Computed values

Q: What does r²SCAN+rVV10 give for a ferroelectric o-phase (Pca21) Hf0.5Zr0.5O2 (001) layer between two grounded Mo (110) contacts (8 cation planes thick, ordered alloy, at +1% biaxial strain, bcc Mo strained to fit the film, abrupt single-domain model, polarization counted from cubic fluorite, at the interface that the polarization points away from) (remark: not checked against measurements)?
A: The surface density of contacts between the film's Zr and the electrode's Mo is 13.6 per nm², the closest Zr(film)···Mo(electrode) contact is 2.93 Å and the average Zr(film)–Mo(electrode) contact distance is 3.40 Å.